First-principles data

the gas-phase protolysis Rh(CH2CHCHCH2)Cp + CH3C(O)OH → Rh(CH2CHCHCH2)(CH3C(O)O) + CpH was studied in transition-state theory with Eckart tunneling on r2SCAN-D4//ωB97X-D3(BJ) (remark: the same calculation in ωB97M-V missed its lab check on rates), where its log10 of the rate constant in cm³ molecule⁻¹ s⁻¹ (100 °C, high-pressure limit) equals -27.7, its log10 of the rate constant in cm³ molecule⁻¹ s⁻¹ (200 °C, high-pressure limit) equals -25.0, its log10 of the rate constant in cm³ molecule⁻¹ s⁻¹ (300 °C, high-pressure limit) equals -23.3 and its log10 of the rate constant in cm³ molecule⁻¹ s⁻¹ (400 °C, high-pressure limit) equals -22.0.
Within transition-state theory with Eckart tunneling on PBE0-D3(BJ)//ωB97X-D3(BJ), the gas-phase reaction In(CH₃)₃ + CH₃SH → In(CH₃S)(CH₃)₂ + CH₄ (remark: the same calculation in ωB97M-V missed its lab check on rates) is found to have a log10 of the rate constant in cm³ molecule⁻¹ s⁻¹ (100 °C, high-pressure limit) of -18.1, a log10 of the rate constant in cm³ molecule⁻¹ s⁻¹ (200 °C, high-pressure limit) of -17.4, a log10 of the rate constant in cm³ molecule⁻¹ s⁻¹ (300 °C, high-pressure limit) of -16.9 and a log10 of the rate constant in cm³ molecule⁻¹ s⁻¹ (400 °C, high-pressure limit) of -16.5.
Within transition-state theory with Eckart tunneling on r2SCAN-D4//ωB97X-D3(BJ), the gas-phase ligand-exchange reaction GeCl(CH₃)₃ + Al(CH₃)₃ → Ge(CH₃)₄ + Al(CH₃)₂Cl (remark: not checked against measurements) is found to have a log10 of the rate constant in cm³ molecule⁻¹ s⁻¹ (100 °C, high-pressure limit) of -23.8, a log10 of the rate constant in cm³ molecule⁻¹ s⁻¹ (200 °C, high-pressure limit) of -22.0, a log10 of the rate constant in cm³ molecule⁻¹ s⁻¹ (300 °C, high-pressure limit) of -20.7 and a log10 of the rate constant in cm³ molecule⁻¹ s⁻¹ (400 °C, high-pressure limit) of -19.8.